Relaxed structures from a DFT study of these cases:
- a 2-atom Sn cluster on monolayer 1T-PtSe2
- a single Sn adatom on monolayer 1T-PtSe2
- a 3-atom Sn cluster on monolayer 1T-PtSe2
- a 4-atom Sn cluster on monolayer 1T-PtSe2
- a 5-atom Sn cluster on monolayer 1T-PtSe2
- a 6-atom Sn cluster on monolayer 1T-PtSe2

They can include metastable forms and reference structures, such as a clean host or a free molecule. Learned potentials proposed many of the starting structures, and made any amorphous part.

A slab (Pt16Se32Sn4, net moment 0.2 μB), relaxed in r2SCAN+rVV10:
52
Lattice="14.7368 0 0 7.3684 12.7624 0 0 0 21.2" pbc="T T F"
Se 16.579 5.347 1.921
Se 14.728 8.511 1.921
Se 18.391 8.488 1.919
Se 3.692 2.101 2.017
Se 7.378 2.134 2.017
Se 11.06 2.123 2.038
Se 14.726 2.12 2.015
Se 5.543 5.309 1.993
Se 9.209 5.307 2.017
Se 12.879 5.308 1.982
Se 7.394 8.517 2.02
Se 11.036 8.509 2.009
Se 12.883 11.714 2.012
Se 16.581 11.718 1.983
Se 20.262 11.709 2.018
Se 9.223 11.691 2.06
Pt 7.374 0 3.328
Pt 5.53 3.191 3.337
Pt 16.578 3.224 3.286
Pt 7.371 6.38 3.338
Pt 11.056 6.377 3.328
Pt 14.736 6.387 3.268
Pt 18.415 6.383 3.275
Pt 12.886 9.577 3.307
Pt 16.575 9.569 3.268
Pt 20.232 9.557 3.286
Pt 14.73 0.003 3.363
Pt 9.213 3.19 3.356
Pt 12.903 3.208 3.353
Pt 9.237 9.554 3.385
Pt 11.08 12.748 3.384
Pt 18.41 12.747 3.356
Se 3.673 4.275 4.628
Se 14.757 4.292 4.636
Se 5.501 7.446 4.627
Se 12.914 7.448 4.622
Se 16.571 7.449 4.584
Se 14.744 10.617 4.623
Se 18.396 10.599 4.637
Se 1.842 1.116 4.659
Se 5.551 1.067 4.678
Se 9.201 1.054 4.675
Se 12.906 1.056 4.685
Se 7.363 4.257 4.667
Se 11.057 4.267 4.675
Se 9.221 7.422 4.679
Se 7.331 10.612 4.672
Se 11.08 10.62 4.724
Sn 1.474 1.97 7.286
Sn 6.293 10.518 7.286
Sn 8.848 11.85 7.283
Sn 13.592 0.668 7.484

A slab (Pt16Se32Sn4, net moment 0.6 μB), relaxed in PBEsol:
52
Lattice="14.8016 0 0 7.4008 12.8186 0 0 0 21.2933" pbc="T T F"
Se 3.704 2.138 2.049
Se 14.831 2.136 2.016
Se 9.236 5.318 2.048
Se 12.965 5.367 2.015
Se 7.389 8.539 2.044
Se 14.805 8.548 2.049
Se 11.105 8.603 1.981
Se 9.303 11.725 1.981
Se 20.325 11.749 2.048
Se 12.97 11.761 2.005
Se 7.394 2.127 2.065
Se 11.077 2.123 2.064
Se 5.542 5.342 2.066
Se 16.65 5.34 2.076
Se 18.499 8.537 2.066
Se 16.64 11.749 2.065
Pt 12.968 3.214 3.301
Pt 11.102 6.445 3.277
Pt 9.255 9.616 3.311
Pt 12.949 9.626 3.318
Pt 7.432 12.802 3.277
Pt 11.11 12.811 3.318
Pt 7.405 0.002 3.358
Pt 1.862 3.191 3.366
Pt 5.546 3.201 3.357
Pt 9.223 3.191 3.383
Pt 7.398 6.408 3.353
Pt 14.795 6.426 3.366
Pt 18.499 6.408 3.372
Pt 16.646 9.612 3.357
Pt 20.349 9.612 3.353
Pt 18.476 12.801 3.383
Se 1.841 1.039 4.63
Se 5.543 1.057 4.644
Se 12.988 1.077 4.605
Se 11.127 4.301 4.605
Se 14.769 4.254 4.624
Se 9.271 7.482 4.614
Se 12.922 7.484 4.63
Se 7.415 10.697 4.613
Se 11.103 10.683 4.606
Se 14.788 10.681 4.644
Se 9.255 1.07 4.719
Se 3.707 4.266 4.666
Se 7.385 4.275 4.66
Se 5.554 7.48 4.655
Se 16.649 7.487 4.666
Se 18.496 10.667 4.66
Sn 11.531 2.381 7.084
Sn 14.095 0.989 7.154
Sn 11.604 5.297 7.156
Sn 14.185 3.915 7.339

A slab (Pt16Se32Sn4, net moment 0.9 μB), relaxed in rev-vdW-DF2:
52
Lattice="14.8747 0 0 7.4374 12.8819 0 0 0 21.3984" pbc="T T F"
Se 3.727 2.15 2.025
Se 7.425 2.139 2.041
Se 14.895 2.144 2.014
Se 9.284 5.35 2.037
Se 13.023 5.386 2.014
Se 7.424 8.58 2.03
Se 11.16 8.635 1.965
Se 14.881 8.593 2.026
Se 9.34 11.788 1.965
Se 13.034 11.819 1.981
Se 16.721 11.802 2.04
Se 20.431 11.806 2.037
Se 11.144 2.14 2.054
Se 5.568 5.37 2.051
Se 16.731 5.366 2.063
Se 18.591 8.577 2.051
Pt 13.032 3.23 3.342
Pt 11.154 6.476 3.309
Pt 9.302 9.664 3.323
Pt 13.014 9.674 3.326
Pt 7.467 12.863 3.309
Pt 11.167 12.875 3.327
Pt 7.44 0.002 3.368
Pt 1.872 3.203 3.38
Pt 5.574 3.218 3.37
Pt 9.268 3.207 3.39
Pt 7.432 6.439 3.371
Pt 18.59 6.439 3.391
Pt 14.866 6.461 3.38
Pt 16.73 9.659 3.37
Pt 20.449 9.658 3.371
Pt 18.567 12.863 3.39
Se 11.159 10.737 4.647
Se 1.862 1.043 4.674
Se 5.571 1.061 4.684
Se 9.298 1.074 4.75
Se 13.053 1.074 4.669
Se 3.725 4.284 4.713
Se 7.423 4.292 4.707
Se 11.175 4.326 4.668
Se 14.85 4.279 4.681
Se 5.582 7.517 4.707
Se 9.309 7.526 4.664
Se 12.991 7.533 4.674
Se 16.728 7.525 4.713
Se 7.454 10.74 4.664
Se 14.86 10.735 4.684
Se 18.584 10.723 4.707
Sn 14.109 0.953 7.29
Sn 11.532 2.361 7.292
Sn 11.597 5.296 7.291
Sn 14.246 3.93 7.446

A slab (Pt16Se32Sn4), relaxed in PBEsol:
52
Lattice="14.8016 0 0 7.4008 12.8186 0 0 0 21.2933" pbc="T T F"
Se 3.727 2.116 2.013
Se 7.379 2.118 2.015
Se 11.082 2.125 2.047
Se 14.822 2.125 2.048
Se 12.952 5.364 2.048
Se 11.105 8.576 2.016
Se 14.797 8.579 2.013
Se 9.279 11.739 2.016
Se 12.95 11.75 1.963
Se 16.625 11.741 2.016
Se 5.55 5.345 2.057
Se 9.265 5.333 2.079
Se 16.636 5.332 2.078
Se 7.398 8.544 2.058
Se 18.505 8.544 2.057
Se 20.352 11.767 2.079
Pt 1.88 3.179 3.348
Pt 5.551 3.196 3.336
Pt 9.223 3.182 3.35
Pt 12.952 3.205 3.308
Pt 14.795 6.448 3.348
Pt 9.258 9.618 3.337
Pt 12.951 9.633 3.307
Pt 16.645 9.618 3.336
Pt 11.118 12.809 3.307
Pt 14.784 12.808 3.306
Pt 18.468 12.806 3.35
Pt 3.699 6.409 3.355
Pt 7.401 6.409 3.356
Pt 11.107 6.445 3.35
Pt 5.551 9.614 3.356
Pt 7.435 12.805 3.35
Se 1.87 1.056 4.649
Se 5.551 1.052 4.618
Se 9.231 1.057 4.649
Se 3.71 4.259 4.638
Se 7.391 4.261 4.64
Se 5.55 7.477 4.647
Se 9.257 7.492 4.64
Se 12.95 7.501 4.649
Se 16.645 7.492 4.638
Se 7.416 10.68 4.64
Se 11.115 10.69 4.62
Se 14.788 10.69 4.618
Se 18.487 10.68 4.64
Se 12.951 1.112 4.681
Se 11.139 4.251 4.681
Se 14.765 4.252 4.682
Sn 11.274 2.236 6.855
Sn 14.61 2.245 6.866
Sn 12.951 5.119 6.866
Sn 12.924 3.188 8.994

A slab (Pt16Se32Sn4), relaxed in rev-vdW-DF2:
52
Lattice="14.8747 0 0 7.4374 12.8819 0 0 0 21.3984" pbc="T T F"
Se 13.015 11.808 1.927
Se 3.747 2.13 1.989
Se 7.414 2.132 1.992
Se 11.14 2.138 2.043
Se 14.891 2.138 2.044
Se 5.578 5.374 2.049
Se 13.016 5.386 2.043
Se 7.431 8.584 2.05
Se 11.156 8.618 1.992
Se 14.874 8.621 1.989
Se 18.599 8.584 2.049
Se 9.322 11.794 1.992
Se 16.71 11.796 1.992
Se 9.309 5.36 2.069
Se 16.72 5.359 2.069
Se 20.453 11.823 2.069
Pt 5.579 3.213 3.349
Pt 13.015 3.22 3.343
Pt 13.015 9.683 3.307
Pt 16.728 9.666 3.35
Pt 11.175 12.871 3.307
Pt 14.855 12.87 3.306
Pt 1.892 3.194 3.365
Pt 9.266 3.196 3.367
Pt 3.717 6.44 3.379
Pt 7.437 6.441 3.38
Pt 11.161 6.48 3.368
Pt 14.868 6.482 3.365
Pt 5.578 9.662 3.381
Pt 9.303 9.665 3.351
Pt 7.474 12.867 3.368
Pt 18.557 12.867 3.367
Se 1.892 1.054 4.687
Se 5.578 1.053 4.653
Se 9.264 1.054 4.687
Se 13.015 1.112 4.743
Se 3.729 4.277 4.69
Se 7.427 4.279 4.692
Se 11.189 4.274 4.743
Se 14.842 4.275 4.744
Se 5.577 7.514 4.706
Se 9.304 7.532 4.693
Se 16.725 7.532 4.691
Se 13.015 7.553 4.687
Se 7.456 10.733 4.693
Se 11.173 10.745 4.655
Se 14.857 10.745 4.653
Se 18.575 10.734 4.693
Sn 11.311 2.236 6.955
Sn 14.7 2.245 6.966
Sn 13.015 5.165 6.966
Sn 12.988 3.203 9.108

A slab (Pt16Se32Sn5), relaxed in r2SCAN+rVV10:
53
Lattice="14.7368 0 0 7.3684 12.7624 0 0 0 21.2" pbc="T T F"
Se 3.696 2.119 2.013
Se 11.042 2.122 2.016
Se 14.729 2.144 1.976
Se 5.504 5.277 1.991
Se 9.261 5.275 1.953
Se 12.905 5.303 1.976
Se 16.56 5.307 1.966
Se 7.372 8.512 1.957
Se 11.079 8.516 1.98
Se 14.736 8.522 2.013
Se 18.375 8.51 1.992
Se 9.23 11.718 1.981
Se 12.913 11.709 2.041
Se 20.252 11.762 1.955
Se 7.368 2.13 2.063
Se 16.581 11.696 2.064
Pt 3.686 0.001 3.347
Pt 14.741 0.024 3.308
Pt 12.893 3.189 3.319
Pt 16.576 3.195 3.31
Pt 7.388 6.353 3.261
Pt 11.076 6.373 3.307
Pt 14.739 6.377 3.31
Pt 18.384 6.36 3.314
Pt 9.226 9.581 3.291
Pt 12.897 9.572 3.347
Pt 20.248 9.603 3.264
Pt 7.375 0.004 3.39
Pt 11.073 0.003 3.363
Pt 5.497 3.184 3.37
Pt 9.223 3.207 3.363
Pt 16.559 9.55 3.37
Se 5.535 7.449 4.54
Se 1.834 1.076 4.65
Se 14.738 4.255 4.63
Se 9.195 7.434 4.582
Se 12.901 7.432 4.649
Se 7.353 10.627 4.585
Se 5.515 1.063 4.701
Se 9.229 1.074 4.709
Se 12.914 1.072 4.656
Se 3.656 4.256 4.671
Se 7.358 4.288 4.692
Se 11.069 4.267 4.656
Se 16.567 7.419 4.672
Se 11.041 10.628 4.669
Se 14.73 10.625 4.701
Se 18.444 10.61 4.695
Sn 5.748 7.564 7.244
Sn 8.911 7.599 7.287
Sn 7.351 10.291 7.291
Sn 7.265 5.073 7.36
Sn 19.079 10.118 7.362

A slab (Pt16Se32Sn5), relaxed in r2SCAN+rVV10:
53
Lattice="14.7368 0 0 7.3684 12.7624 0 0 0 21.2" pbc="T T F"
Se 3.676 2.13 2.027
Se 7.366 2.149 2.001
Se 14.742 2.133 2.022
Se 11.041 2.173 1.987
Se 5.519 5.318 2.002
Se 9.234 5.3 1.966
Se 12.903 5.309 2.006
Se 16.571 5.323 2.042
Se 7.371 8.485 1.965
Se 11.045 8.496 1.977
Se 14.728 8.482 2.008
Se 18.431 8.497 1.991
Se 9.211 11.706 2.002
Se 12.879 11.71 1.991
Se 16.581 11.694 1.988
Se 20.288 11.707 1.974
Pt 0.005 0.002 3.336
Pt 3.68 -0.001 3.344
Pt 7.364 0.011 3.308
Pt 11.066 0.011 3.297
Pt 5.525 3.196 3.338
Pt 9.203 3.203 3.339
Pt 12.891 3.191 3.339
Pt 3.698 6.385 3.344
Pt 7.377 6.366 3.306
Pt 11.053 6.376 3.311
Pt 5.55 9.572 3.299
Pt 9.204 9.562 3.299
Pt 12.877 9.565 3.314
Pt 16.581 9.566 3.33
Pt 16.577 3.194 3.361
Pt 14.715 6.371 3.367
Se 9.209 7.436 4.624
Se 7.375 10.624 4.641
Se 11.041 10.618 4.646
Se 18.448 10.62 4.598
Se 14.702 10.656 4.611
Se 9.214 1.042 4.653
Se 1.842 1.059 4.675
Se 5.532 1.064 4.664
Se 12.884 1.058 4.653
Se 14.725 4.244 4.688
Se 3.692 4.264 4.677
Se 7.367 4.262 4.659
Se 11.048 4.261 4.655
Se 12.865 7.449 4.66
Se 5.541 7.466 4.661
Se 16.614 7.469 4.684
Sn 14.169 11.412 7.144
Sn 17.956 7.755 7.182
Sn 18.889 10.671 7.283
Sn 16.791 12.674 7.853
Sn 16.249 9.776 8.291

A slab (Pt16Se32Sn5), relaxed in r2SCAN+rVV10:
53
Lattice="14.7368 0 0 7.3684 12.7624 0 0 0 21.2" pbc="T T F"
Se 9.341 5.236 1.885
Se 7.339 8.532 1.944
Se 3.688 2.121 2.026
Se 7.352 2.133 2.029
Se 11.067 2.123 1.971
Se 14.768 2.084 2.004
Se 5.465 5.316 2.027
Se 12.913 5.301 1.953
Se 16.572 5.31 2.004
Se 11.092 8.505 1.953
Se 14.743 8.507 2.012
Se 18.406 8.484 2.04
Se 12.899 11.708 2.025
Se 16.58 11.698 2.035
Se 9.198 11.759 2
Se 20.265 11.753 1.994
Pt 7.358 6.397 3.221
Pt 11.056 0.028 3.333
Pt 1.847 3.188 3.339
Pt 9.247 3.184 3.3
Pt 12.909 3.183 3.295
Pt 11.095 6.361 3.275
Pt 14.727 6.372 3.32
Pt 9.232 9.58 3.262
Pt 12.9 9.57 3.332
Pt 20.266 9.584 3.307
Pt 3.683 0.004 3.352
Pt 7.367 0.005 3.36
Pt 14.731 0.015 3.373
Pt 5.501 3.186 3.373
Pt 18.377 6.358 3.388
Pt 16.57 9.565 3.359
Se 9.2 7.417 4.493
Se 14.727 4.245 4.643
Se 7.422 4.333 4.581
Se 11.068 4.261 4.635
Se 12.889 7.438 4.65
Se 7.382 10.568 4.641
Se 11.04 10.618 4.645
Se 1.847 1.07 4.685
Se 5.524 1.056 4.692
Se 9.213 1.085 4.674
Se 12.885 1.087 4.669
Se 3.664 4.238 4.708
Se 16.544 7.438 4.699
Se 14.73 10.634 4.677
Se 18.437 10.628 4.66
Se 5.396 7.503 4.784
Sn 19.03 8.858 7.042
Sn 8.325 4.636 7.173
Sn 9.253 7.518 7.163
Sn 6.258 6.657 7.321
Sn 7.141 9.762 7.385

A slab (Pt16Se32Sn5), relaxed in r2SCAN+rVV10:
53
Lattice="14.7368 0 0 7.3684 12.7624 0 0 0 21.2" pbc="T T F"
Se 3.663 2.139 1.98
Se 7.393 2.123 1.966
Se 11.069 2.125 2.021
Se 14.739 2.123 2.045
Se 5.506 5.343 1.972
Se 9.215 5.324 1.988
Se 12.905 5.314 2.031
Se 16.562 5.347 2.006
Se 7.34 8.498 1.958
Se 11.043 8.488 1.977
Se 14.785 8.484 2.015
Se 18.402 8.486 1.989
Se 9.181 11.712 1.984
Se 12.88 11.686 1.969
Se 16.625 11.689 1.996
Se 20.28 11.713 2.025
Pt 3.668 0.004 3.31
Pt 5.53 3.206 3.283
Pt 9.214 3.194 3.322
Pt 16.582 3.21 3.34
Pt 7.358 6.383 3.299
Pt 11.048 6.379 3.336
Pt 18.418 6.38 3.338
Pt 9.187 9.562 3.285
Pt 12.878 9.554 3.319
Pt 16.612 9.569 3.345
Pt 20.254 9.567 3.308
Pt 14.757 12.759 3.286
Pt 12.899 3.192 3.364
Pt 14.738 6.38 3.369
Pt 7.374 12.757 3.378
Pt 18.436 12.761 3.351
Se 5.548 1.064 4.556
Se 7.361 4.259 4.634
Se 5.53 7.45 4.642
Se 9.192 7.45 4.635
Se 10.983 10.635 4.611
Se 14.725 10.656 4.643
Se 1.878 1.062 4.694
Se 9.204 1.062 4.657
Se 12.897 1.066 4.694
Se 3.704 4.251 4.651
Se 11.041 4.256 4.669
Se 14.743 4.254 4.693
Se 16.59 7.448 4.681
Se 12.881 7.458 4.67
Se 7.373 10.603 4.665
Se 18.443 10.632 4.679
Sn 9.987 10.465 7.095
Sn 5.828 1.34 7.262
Sn 15.064 11.598 7.295
Sn 2.958 0.663 7.775
Sn 12.416 11.436 8.329

A slab (Pt16Se32Sn5), relaxed in r2SCAN+rVV10:
53
Lattice="14.7368 0 0 7.3684 12.7624 0 0 0 21.2" pbc="T T F"
Se 7.385 2.12 1.943
Se 16.548 11.723 1.902
Se 3.683 2.126 1.995
Se 11.053 2.132 1.989
Se 14.741 2.131 2.042
Se 5.514 5.331 2.012
Se 9.222 5.328 2.017
Se 12.893 5.319 2.04
Se 16.579 5.313 2.038
Se 7.373 8.51 2.014
Se 11.047 8.496 2.025
Se 14.725 8.515 1.988
Se 18.429 8.491 1.994
Se 9.193 11.698 2.019
Se 12.9 11.678 1.954
Se 20.282 11.702 1.997
Pt 7.362 0 3.278
Pt 5.542 3.183 3.291
Pt 9.206 3.185 3.309
Pt 7.369 6.382 3.334
Pt 14.733 6.39 3.349
Pt 9.209 9.571 3.346
Pt 12.895 9.575 3.323
Pt 16.577 9.599 3.259
Pt 20.261 9.573 3.325
Pt 11.066 12.755 3.296
Pt 18.397 12.753 3.266
Pt 1.861 3.182 3.356
Pt 12.885 3.191 3.352
Pt 3.685 6.384 3.362
Pt 11.051 6.382 3.369
Pt 7.367 12.761 3.364
Se 9.2 1.048 4.608
Se 5.537 1.059 4.619
Se 12.849 1.056 4.648
Se 7.366 4.242 4.639
Se 16.564 7.488 4.646
Se 18.4 10.646 4.61
Se 14.75 10.652 4.61
Se 1.875 1.058 4.675
Se 3.71 4.23 4.671
Se 11.043 4.236 4.676
Se 14.766 4.236 4.739
Se 9.201 7.446 4.678
Se 5.534 7.454 4.664
Se 12.906 7.455 4.681
Se 7.36 10.628 4.67
Se 11.062 10.647 4.65
Sn 14.439 2.505 7.047
Sn 16.107 5.421 7.033
Sn 13.022 5.255 7.522
Sn 2.442 2.872 8.117
Sn 14.875 4.205 9.409

A slab (Pt16Se32Sn5), relaxed in r2SCAN+rVV10:
53
Lattice="14.7368 0 0 7.3684 12.7624 0 0 0 21.2" pbc="T T F"
Se 11.065 2.098 1.925
Se 20.25 11.725 1.932
Se 3.695 2.126 2.031
Se 7.361 2.12 2.01
Se 14.739 2.129 1.974
Se 5.516 5.309 2.039
Se 9.203 5.32 1.994
Se 12.902 5.331 1.993
Se 16.583 5.327 2.03
Se 7.367 8.5 1.998
Se 11.058 8.512 2.008
Se 14.734 8.506 2.022
Se 18.413 8.51 2.01
Se 9.226 11.698 1.998
Se 12.89 11.697 2.023
Se 16.575 11.695 1.977
Pt 9.23 3.178 3.282
Pt 12.884 3.181 3.277
Pt 16.575 3.187 3.334
Pt 7.37 6.382 3.34
Pt 11.052 6.38 3.321
Pt 9.21 9.571 3.325
Pt 12.893 9.571 3.346
Pt 16.576 9.584 3.333
Pt 20.264 9.595 3.287
Pt 14.745 12.754 3.332
Pt 18.419 12.761 3.295
Pt 22.095 12.761 3.284
Pt 5.534 3.179 3.367
Pt 14.732 6.382 3.354
Pt 18.417 6.396 3.361
Pt 11.051 12.759 3.355
Se 1.815 1.06 4.646
Se 9.229 1.066 4.63
Se 12.89 1.062 4.609
Se 11.057 4.238 4.619
Se 14.715 4.229 4.637
Se 7.358 10.649 4.624
Se 18.433 10.65 4.633
Se 5.536 1.057 4.684
Se 7.398 4.239 4.663
Se 3.694 4.27 4.723
Se 9.213 7.445 4.653
Se 12.882 7.44 4.667
Se 5.528 7.477 4.664
Se 16.581 7.454 4.683
Se 11.044 10.627 4.668
Se 14.741 10.639 4.668
Sn 5.305 5.156 6.969
Sn 2.314 3.672 7.188
Sn 17.526 6.604 7.947
Sn 4.943 2.276 7.96
Sn 3.998 4.505 9.491

A slab (Pt16Se32Sn5), relaxed in r2SCAN+rVV10:
53
Lattice="14.7368 0 0 7.3684 12.7624 0 0 0 21.2" pbc="T T F"
Se 7.375 8.513 1.91
Se 3.685 2.115 2.019
Se 11.049 2.126 2.02
Se 14.731 2.137 1.975
Se 5.473 5.262 1.955
Se 9.276 5.27 1.968
Se 12.901 5.308 1.975
Se 16.563 5.309 1.98
Se 11.1 8.501 1.984
Se 14.727 8.515 2.019
Se 18.346 8.49 1.956
Se 9.228 11.744 1.984
Se 20.255 11.778 1.97
Se 7.374 2.13 2.074
Se 12.912 11.709 2.056
Se 16.584 11.702 2.075
Pt 7.369 6.365 3.222
Pt 20.25 9.581 3.224
Pt 14.744 0.041 3.323
Pt 12.895 3.191 3.325
Pt 16.572 3.186 3.323
Pt 11.092 6.366 3.322
Pt 14.729 6.378 3.323
Pt 18.386 6.361 3.302
Pt 9.228 9.582 3.272
Pt 3.685 0.003 3.363
Pt 7.375 0.004 3.401
Pt 11.071 0.019 3.378
Pt 5.495 3.185 3.366
Pt 9.237 3.197 3.378
Pt 16.558 9.547 3.367
Pt 12.898 9.571 3.362
Se 5.526 7.444 4.512
Se 14.734 4.253 4.64
Se 9.186 7.438 4.563
Se 7.351 10.617 4.565
Se 1.836 1.072 4.672
Se 5.515 1.068 4.711
Se 9.226 1.073 4.725
Se 12.918 1.084 4.678
Se 3.661 4.266 4.672
Se 7.351 4.327 4.659
Se 11.082 4.265 4.678
Se 12.899 7.435 4.671
Se 16.578 7.418 4.672
Se 11.026 10.62 4.67
Se 14.736 10.623 4.711
Se 18.475 10.583 4.661
Sn 5.718 7.549 7.188
Sn 8.906 7.591 7.265
Sn 7.341 10.292 7.268
Sn 7.247 5.062 7.354
Sn 19.059 10.112 7.356

A slab (Pt16Se32Sn5), relaxed in r2SCAN+rVV10:
53
Lattice="14.7368 0 0 7.3684 12.7624 0 0 0 21.2" pbc="T T F"
Se 3.675 2.13 2.019
Se 7.367 2.142 1.994
Se 14.742 2.129 2.022
Se 11.049 2.157 1.988
Se 5.518 5.324 1.993
Se 9.228 5.308 1.965
Se 12.901 5.306 2.002
Se 16.573 5.323 2.035
Se 7.371 8.494 1.971
Se 11.046 8.498 1.977
Se 14.723 8.483 2.008
Se 18.435 8.503 1.992
Se 9.209 11.707 2.007
Se 12.88 11.707 1.994
Se 16.58 11.693 1.993
Se 20.282 11.707 1.99
Pt 0.003 0.001 3.342
Pt 3.68 0 3.343
Pt 7.361 0.011 3.311
Pt 11.061 0.01 3.311
Pt 5.526 3.197 3.326
Pt 9.208 3.201 3.323
Pt 12.892 3.189 3.337
Pt 3.698 6.384 3.34
Pt 7.378 6.373 3.299
Pt 11.052 6.375 3.31
Pt 5.549 9.569 3.311
Pt 9.207 9.565 3.305
Pt 12.877 9.566 3.32
Pt 16.579 9.564 3.329
Pt 16.578 3.193 3.356
Pt 14.716 6.369 3.359
Se 7.369 4.262 4.648
Se 9.211 7.437 4.627
Se 18.44 10.619 4.607
Se 14.708 10.654 4.619
Se 9.209 1.05 4.653
Se 1.843 1.061 4.675
Se 5.531 1.071 4.659
Se 12.886 1.062 4.662
Se 14.726 4.244 4.684
Se 3.693 4.261 4.67
Se 11.046 4.258 4.651
Se 12.867 7.445 4.658
Se 5.545 7.455 4.659
Se 16.615 7.468 4.681
Se 7.378 10.625 4.651
Se 11.042 10.622 4.652
Sn 17.935 7.747 7.192
Sn 14.199 11.354 7.183
Sn 18.886 10.642 7.295
Sn 16.807 12.646 7.904
Sn 16.273 9.756 8.4

A slab (Pt16Se32Sn5), relaxed in r2SCAN+rVV10:
53
Lattice="14.7368 0 0 7.3684 12.7624 0 0 0 21.2" pbc="T T F"
Se 11.044 2.132 1.941
Se 16.6 11.71 1.904
Se 20.264 11.69 1.941
Se 3.682 2.137 2.045
Se 7.366 2.131 1.984
Se 14.735 2.128 1.994
Se 5.522 5.316 2.045
Se 9.203 5.332 2.017
Se 12.904 5.33 2.016
Se 16.587 5.311 2.046
Se 7.377 8.495 2.016
Se 11.049 8.506 2.015
Se 14.73 8.492 1.999
Se 18.423 8.504 1.985
Se 9.227 11.701 2.016
Se 12.876 11.701 1.998
Pt 11.056 0.002 3.261
Pt 9.214 3.186 3.305
Pt 12.881 3.183 3.299
Pt 11.053 6.382 3.341
Pt 9.212 9.572 3.341
Pt 12.896 9.572 3.327
Pt 16.582 9.595 3.267
Pt 20.261 9.577 3.304
Pt 14.758 12.754 3.266
Pt 22.093 12.755 3.298
Pt 3.686 0.001 3.361
Pt 5.537 3.191 3.359
Pt 16.559 3.179 3.36
Pt 3.69 6.391 3.36
Pt 7.37 6.382 3.364
Pt 14.738 6.382 3.361
Se 9.225 1.047 4.601
Se 12.878 1.053 4.615
Se 11.051 4.239 4.642
Se 7.354 10.643 4.641
Se 14.757 10.648 4.613
Se 18.415 10.656 4.601
Se 1.808 1.055 4.676
Se 5.569 1.055 4.655
Se 7.382 4.239 4.676
Se 14.713 4.229 4.676
Se 9.217 7.448 4.675
Se 5.521 7.466 4.676
Se 12.893 7.453 4.668
Se 16.593 7.485 4.656
Se 11.059 10.63 4.668
Se 3.655 4.235 4.752
Sn 3.967 2.476 7.068
Sn 17.012 5.39 7.067
Sn 5.386 5.247 7.478
Sn 16.001 2.857 8.201
Sn 3.604 4.213 9.426

A slab (Pt16Se32Sn5), relaxed in PBEsol:
53
Lattice="14.8016 0 0 7.4008 12.8186 0 0 0 21.2933" pbc="T T F"
Se 7.413 8.553 1.941
Se 14.795 2.144 2.022
Se 5.495 5.282 1.997
Se 9.319 5.289 2.015
Se 12.955 5.332 2.022
Se 16.636 5.332 2.021
Se 11.149 8.535 2.027
Se 18.423 8.527 1.998
Se 9.265 11.798 2.028
Se 20.341 11.835 2.017
Se 3.702 2.128 2.063
Se 7.407 2.139 2.122
Se 11.096 2.135 2.078
Se 14.795 8.552 2.063
Se 12.969 11.761 2.101
Se 16.657 11.754 2.123
Pt 7.402 6.397 3.224
Pt 20.342 9.621 3.226
Pt 14.808 0.037 3.344
Pt 12.954 3.206 3.343
Pt 16.646 3.2 3.336
Pt 11.136 6.396 3.343
Pt 14.795 6.406 3.337
Pt 18.468 6.389 3.316
Pt 9.267 9.623 3.278
Pt 3.701 0.004 3.375
Pt 7.406 0.003 3.42
Pt 11.117 0.016 3.404
Pt 5.522 3.199 3.385
Pt 9.273 3.211 3.404
Pt 12.955 9.613 3.375
Pt 16.633 9.592 3.385
Se 5.556 7.48 4.489
Se 9.221 7.474 4.546
Se 7.383 10.657 4.548
Se 14.802 4.273 4.625
Se 7.383 4.354 4.641
Se 18.564 10.626 4.643
Se 11.071 10.665 4.649
Se 1.846 1.077 4.655
Se 5.538 1.073 4.696
Se 9.263 1.075 4.713
Se 12.974 1.088 4.665
Se 3.679 4.285 4.655
Se 11.129 4.283 4.665
Se 12.957 7.469 4.655
Se 16.652 7.453 4.655
Se 14.799 10.669 4.696
Sn 5.747 7.584 7.17
Sn 7.273 5.109 7.324
Sn 8.924 7.631 7.251
Sn 19.162 10.139 7.325
Sn 7.369 10.316 7.253

A slab (Pt16Se32Sn5), relaxed in rev-vdW-DF2:
53
Lattice="14.8747 0 0 7.4374 12.8819 0 0 0 21.3984" pbc="T T F"
Se 7.45 8.596 1.933
Se 3.717 2.136 2.046
Se 14.87 2.149 2.002
Se 5.52 5.311 1.989
Se 9.365 5.321 2.002
Se 13.015 5.362 2.002
Se 16.723 5.361 2.007
Se 11.205 8.575 2.013
Se 14.865 8.592 2.046
Se 18.516 8.566 1.99
Se 9.31 11.858 2.014
Se 20.447 11.889 2.003
Se 7.442 2.143 2.103
Se 11.156 2.147 2.051
Se 13.036 11.82 2.088
Se 16.733 11.815 2.104
Pt 7.438 6.429 3.249
Pt 16.725 3.217 3.349
Pt 14.867 6.435 3.349
Pt 18.557 6.42 3.344
Pt 9.317 9.673 3.297
Pt 20.443 9.668 3.251
Pt 3.72 0.003 3.391
Pt 7.443 0.003 3.443
Pt 11.172 0.019 3.409
Pt 14.881 0.04 3.365
Pt 5.548 3.212 3.397
Pt 9.321 3.224 3.408
Pt 13.021 3.224 3.351
Pt 11.194 6.426 3.364
Pt 16.712 9.639 3.397
Pt 13.019 9.661 3.391
Se 5.583 7.517 4.545
Se 9.268 7.513 4.595
Se 7.423 10.71 4.596
Se 1.857 1.085 4.704
Se 5.563 1.08 4.748
Se 13.032 1.098 4.708
Se 3.695 4.298 4.704
Se 11.185 4.297 4.708
Se 14.874 4.293 4.675
Se 7.422 4.369 4.685
Se 13.025 7.506 4.704
Se 16.725 7.492 4.704
Se 11.13 10.72 4.701
Se 14.872 10.719 4.748
Se 18.651 10.684 4.686
Se 9.315 1.084 4.761
Sn 5.767 7.617 7.254
Sn 8.99 7.662 7.331
Sn 7.411 10.39 7.333
Sn 7.314 5.106 7.408
Sn 19.235 10.208 7.409
